According to harmonic transition-state theory on RPBE//rev-vdW-DF2, HCOOH* → COOH* + H* on Ru(10-15) with 2.4 Me-amd per nm² (1.69 nm² cell, Me-amd: N,N'-dimethylacetamidinate) (remark: no saddle, as the path falls straight to the products; the reactant is unbound in this method, so this means little) has a log10 of the forward rate constant in s⁻¹ (200 °C) of 8.7, a log10 of the forward rate constant in s⁻¹ (300 °C) of 9.3 and a log10 of the forward rate constant in s⁻¹ (400 °C) of 9.6. According to harmonic transition-state theory on rev-vdW-DF2, bond cleavage in adsorbed CHNH2 yielding CNH2* + H* on the Mo/Si termination of tetragonal MoSi2(110) (remark: this method missed its lab check on barriers) has a log10 of the forward rate constant in s⁻¹ (200 °C) of 9.6, a log10 of the forward rate constant in s⁻¹ (300 °C) of 10.2, a log10 of the forward rate constant in s⁻¹ (400 °C) of 10.6 and a log10 of the backward rate constant in s⁻¹ (300 °C, per site at unit coverages) of 6.1. According to harmonic transition-state theory on optB88-vdW//rev-vdW-DF2, the reaction AlCl2* + CuI* → AlCl2I* + Cu* on Al/Cu-terminated θ-CuAl2(101) (remark: the same calculation in rev-vdW-DF2 missed its lab check on barriers; the saddle is only one stage's, and another may be higher; DFT didn't follow the whole path) has a log10 of the forward rate constant in s⁻¹ (200 °C, per site at unit coverages) of 10.4, a log10 of the forward rate constant in s⁻¹ (300 °C, per site at unit coverages) of 10.6, a log10 of the forward rate constant in s⁻¹ (400 °C, per site at unit coverages) of 10.8 and a log10 of the backward rate constant in s⁻¹ (300 °C, per site at unit coverages) of 11.0. According to harmonic transition-state theory on r²SCAN+rVV10//rev-vdW-DF2, the reaction MoCp2Cl2* → Mo(cyclo[CCHCHCHCH])CpCl2* + H* on Mo(110) precovered with 9.1 NH per nm² (1.75 nm² cell) (remark: the same calculation in rev-vdW-DF2 missed its lab check on clean surfaces' barriers; the layer rearranges into a higher form than its reference, and a lower one may exist; an adsorbed state may be short-lived; the layer has a lower arrangement that the search missed; the barrier may be too low, as DFT didn't follow the whole path; may be too fast, as any rise to the separated fragments isn't counted) has a log10 of the forward rate constant in s⁻¹ (200 °C) of 10.3, a log10 of the forward rate constant in s⁻¹ (300 °C) of 10.6 and a log10 of the forward rate constant in s⁻¹ (400 °C) of 10.7. At the harmonic transition-state theory on r²SCAN+rVV10//rev-vdW-DF2 level, the reaction Rh(EtCp)(CO)2* → Rh(CO)2* + (EtCp)* on Rh(111) precovered with 1.3 (EtCp) per nm² (cell cross-section 1.57 nm^2) (remark: the same calculation in rev-vdW-DF2 missed its lab check on clean surfaces' barriers; only an estimate, as no saddle converged; the slab's lower magnetic state isn't used; may be too fast, as any rise to the separated fragments isn't counted) shows a log10 of the forward rate constant in s⁻¹ (200 °C) of 3.7, a log10 of the forward rate constant in s⁻¹ (300 °C) of 5.2, a log10 of the forward rate constant in s⁻¹ (400 °C) of 6.3 and a log10 of the reaction probability per collision from the gas (300 °C, if the layer doesn't block it) of 0.0. At the harmonic transition-state theory on rev-vdW-DF2 level, the reaction AlF* + H* → Al* + HF* on Al-terminated NiAl(100) (remark: this method missed its lab check on barriers; freeing the products takes more than this barrier; a much lower path may exist; probably too high; only an estimate, as no saddle converged; a reactant or product has no intact minimum) shows a log10 of the forward rate constant in s⁻¹ (200 °C, per site at unit coverages) of -8.5, a log10 of the forward rate constant in s⁻¹ (300 °C, per site at unit coverages) of -4.7 and a log10 of the forward rate constant in s⁻¹ (400 °C, per site at unit coverages) of -2.0. According to harmonic transition-state theory on r²SCAN+rVV10//rev-vdW-DF2, the reaction Hf(CH3O)(MeCp)2(NH2)* → Hf(CH3O)(MeCp)2* + NH2* on Hf/N-terminated HfN(100) (remark: the same calculation in rev-vdW-DF2 missed its lab check on barriers) has a log10 of the forward rate constant in s⁻¹ (200 °C) of 6.0, a log10 of the forward rate constant in s⁻¹ (300 °C) of 7.2, a log10 of the forward rate constant in s⁻¹ (400 °C) of 8.0 and a log10 of the backward rate constant in s⁻¹ (300 °C, per site at unit coverages) of 11.8. At the harmonic transition-state theory on r²SCAN+rVV10//rev-vdW-DF2 level, Cl transfer to the surface (Si2Cl6* → SiCl2SiCl3* + Cl*) on the Si-terminated Mo3Si(110) slab with a preadsorbed F layer of 14.8 atoms nm⁻² (cell cross-section 1.35 nm^2) (remark: the same calculation in rev-vdW-DF2 missed its lab check on clean surfaces' barriers; the surface itself rearranges; the layer rearranges into a lower form than its reference; the layer has a lower arrangement that the search missed; counts from the reactant's rearranged layer; the top may be too high, as its layer is in a higher form than the reactant's; may include a further rebuilding of the surface; a lower path may have been missed; may be too fast, as any rise to the separated fragments isn't counted) shows a log10 of the forward rate constant in s⁻¹ (200 °C) of -13.0, a log10 of the forward rate constant in s⁻¹ (300 °C) of -8.7 and a log10 of the forward rate constant in s⁻¹ (400 °C) of -5.7. According to harmonic transition-state theory on rev-vdW-DF2, H transfer from H2O2* to dmap*, giving Hdmap* and OOH*, on Ni(111) (Hdmap: 1-dimethylamino-2-propanol, dmap: 1-dimethylamino-2-propoxide) (remark: this method missed its lab check on barriers; close to its periodic image, so may depend on the cell's size; no saddle was found on the path; a reactant or product has no intact minimum; further bonds break past the saddle) has a log10 of the forward rate constant in s⁻¹ (200 °C, per site at unit coverages) of 10.2, a log10 of the forward rate constant in s⁻¹ (300 °C, per site at unit coverages) of 10.7 and a log10 of the forward rate constant in s⁻¹ (400 °C, per site at unit coverages) of 11.0. According to harmonic transition-state theory on r²SCAN+rVV10//rev-vdW-DF2, the elementary step SiH2I2* → SiH2I* + I* on CoSi(100) (Co/Si termination, Si precoverage 13.7 nm⁻²) (cell cross-section 1.17 nm^2) (remark: the same calculation in rev-vdW-DF2 missed its lab check on clean surfaces' barriers; the slab's lower magnetic state isn't used) has a log10 of the forward rate constant in s⁻¹ (200 °C) of 8.7, a log10 of the forward rate constant in s⁻¹ (300 °C) of 9.3, a log10 of the forward rate constant in s⁻¹ (400 °C) of 9.7, a log10 of the backward rate constant in s⁻¹ (300 °C, per site at unit coverages) of -1.5 and a log10 of the reaction probability per collision from the gas (300 °C) of -2.5. At the harmonic transition-state theory on rev-vdW-DF2 level, the reaction CH3CH2CH2C* → CH3CH2CHC* + H* on Si/Ti-terminated C54-TiSi2(131) (axes a < b < c) (remark: this method missed its lab check on barriers) shows a log10 of the forward rate constant in s⁻¹ (200 °C) of 7.8, a log10 of the forward rate constant in s⁻¹ (300 °C) of 8.9, a log10 of the forward rate constant in s⁻¹ (400 °C) of 9.6 and a log10 of the backward rate constant in s⁻¹ (300 °C, per site at unit coverages) of 8.9. According to harmonic transition-state theory on rev-vdW-DF2, CH_ads → C_ads + H_ads on Ir(111) (O precoverage = 9.7 nm⁻²) (cell cross-section 1.03 nm^2) (remark: this method missed its lab check on clean surfaces' barriers; the layer rearranges into a higher form than its reference, and a lower one may exist; the barrier may be too high, as the path starts above the reactants' lowest state; the search may have missed a lower arrangement of the layer) has a log10 of the forward rate constant in s⁻¹ (200 °C) of -3.1, a log10 of the forward rate constant in s⁻¹ (300 °C) of -0.2, a log10 of the forward rate constant in s⁻¹ (400 °C) of 1.9 and a log10 of the backward rate constant in s⁻¹ (300 °C, per site at unit coverages) of 12.3. According to harmonic transition-state theory on RPBE//rev-vdW-DF2, the reaction AlH3(N(CH3)3)* → AlH3* + N(CH3)3* on Al-terminated D023-ZrAl3(110) has a log10 of the forward rate constant in s⁻¹ (200 °C) of 7.3, a log10 of the forward rate constant in s⁻¹ (300 °C) of 8.3, a log10 of the forward rate constant in s⁻¹ (400 °C) of 9.0, a log10 of the backward rate constant in s⁻¹ (300 °C, per site at unit coverages) of 6.1 and a log10 of the reaction probability per collision from the gas (300 °C) of -1.7. According to harmonic transition-state theory on r²SCAN+rVV10//rev-vdW-DF2, the reaction Al(C2H5)* → Al* + C2H5* on Al-terminated Al3Ti(110) precovered with 10.7 C per nm² (cell cross-section 1.4 nm^2) (remark: the same calculation in rev-vdW-DF2 missed its lab check on clean surfaces' barriers; the surface itself rearranges; the layer has a lower arrangement that the search missed; may include a further rebuilding of the surface) has a log10 of the forward rate constant in s⁻¹ (200 °C) of 5.5, a log10 of the forward rate constant in s⁻¹ (300 °C) of 6.7 and a log10 of the forward rate constant in s⁻¹ (400 °C) of 7.5. At the harmonic transition-state theory on RPBE//rev-vdW-DF2 level, the reaction Si3H8* → SiH3SiHSiH3* + H* on Ni/Si-terminated NiSi(111) precovered with 2.6 PF3 per nm² (1.16 nm² cell) (remark: an adsorbed state may be short-lived; the reactant is unbound in this method, so this means little) shows a log10 of the forward rate constant in s⁻¹ (200 °C) of 7.1, a log10 of the forward rate constant in s⁻¹ (300 °C) of 8.0 and a log10 of the forward rate constant in s⁻¹ (400 °C) of 8.8. At the harmonic transition-state theory on optB88-vdW//rev-vdW-DF2 level, Mo(NH3)I2* → MoI2* + NH3* on the Mo/N-terminated β-Mo2N(001) surface (remark: the same calculation in rev-vdW-DF2 missed its lab check on barriers; the barrier may be far too high, as the path may not begin at the reactant's lowest pose) shows a log10 of the forward rate constant in s⁻¹ (200 °C) of 6.0, a log10 of the forward rate constant in s⁻¹ (300 °C) of 7.3 and a log10 of the forward rate constant in s⁻¹ (400 °C) of 8.2. According to harmonic transition-state theory on r²SCAN+rVV10//rev-vdW-DF2, the reaction Ir(C2H4)2(Cp)* + H* → Ir(C2H4)2* + CpH* on Si-terminated IrSi(011) (axes b < a < c) (remark: the same calculation in rev-vdW-DF2 missed its lab check on barriers; the path may rise further; the barrier may be far too high, as the path may not begin at the reactant's lowest pose; only an estimate, as no saddle converged) has a log10 of the forward rate constant in s⁻¹ (200 °C, per site at unit coverages) of -5.9, a log10 of the forward rate constant in s⁻¹ (300 °C, per site at unit coverages) of -2.2, a log10 of the forward rate constant in s⁻¹ (400 °C, per site at unit coverages) of 0.4 and a log10 of the backward rate constant in s⁻¹ (300 °C, per site at unit coverages) of -17.8. According to harmonic transition-state theory on RPBE//rev-vdW-DF2, the reaction Ti(N(CH3)2)3(Cp)* → Ti(N(CH3)2)2(Cp)* + N(CH3)2* on N/Ti-terminated TiN(100) (remark: the reactant is unbound in this method, so this means little) has a log10 of the forward rate constant in s⁻¹ (200 °C) of 0.7, a log10 of the forward rate constant in s⁻¹ (300 °C) of 2.8 and a log10 of the forward rate constant in s⁻¹ (400 °C) of 4.3. At the harmonic transition-state theory on rev-vdW-DF2 level, the reaction SiH2I2* → SiH2I* + I* on Si-terminated CoSi2(111) precovered with 9.0 Cl per nm² (1.12 nm² cell) (remark: this method missed its lab check on clean surfaces' barriers; the surface itself rearranges; may include a further rebuilding of the surface; only an estimate, as no saddle converged) shows a log10 of the forward rate constant in s⁻¹ (200 °C) of -14.9, a log10 of the forward rate constant in s⁻¹ (300 °C) of -9.9, a log10 of the forward rate constant in s⁻¹ (400 °C) of -6.4 and a log10 of the reaction probability per collision from the gas (300 °C, if the layer doesn't block it) of -23.8. According to harmonic transition-state theory on r²SCAN+rVV10//rev-vdW-DF2, the reaction Al(C2H5)2(acac)* → Al(C2H5)2* + acac* on Al/Cu-terminated η2-CuAl(001) (axes b < c < a) (acac: acetylacetonate) (remark: the same calculation in rev-vdW-DF2 missed its lab check on barriers; no saddle, and the path may rise further) has a log10 of the forward rate constant in s⁻¹ (200 °C) of -1.2, a log10 of the forward rate constant in s⁻¹ (300 °C) of 1.5, a log10 of the forward rate constant in s⁻¹ (400 °C) of 3.4, a log10 of the backward rate constant in s⁻¹ (300 °C, per site at unit coverages) of 6.4 and a log10 of the reaction probability per collision from the gas (300 °C) of 0.0. According to harmonic transition-state theory on r²SCAN+rVV10//rev-vdW-DF2, SiCl3F* → SiCl2F* + Cl* on Si/Ti-terminated Ti5Si3(0001) (remark: the same calculation in rev-vdW-DF2 missed its lab check on barriers; run without spin, with rev-vdW-DF2's change with spin added; the program warned about an electronic state; the barrier may be too low, as DFT didn't follow the whole path) has a log10 of the forward rate constant in s⁻¹ (200 °C) of 12.2, a log10 of the forward rate constant in s⁻¹ (300 °C) of 12.2, a log10 of the forward rate constant in s⁻¹ (400 °C) of 12.2, a log10 of the backward rate constant in s⁻¹ (300 °C, per site at unit coverages) of -6.0 and a log10 of the reaction probability per collision from the gas (300 °C) of 0.0. According to harmonic transition-state theory on RPBE//rev-vdW-DF2, the reaction SiF* → F* + Si* on Si-terminated tetragonal WSi2(112) precovered with 4.8 Cl per nm² (1.24 nm² cell) has a log10 of the forward rate constant in s⁻¹ (200 °C) of -4.0, a log10 of the forward rate constant in s⁻¹ (300 °C) of -1.1 and a log10 of the forward rate constant in s⁻¹ (400 °C) of 0.9.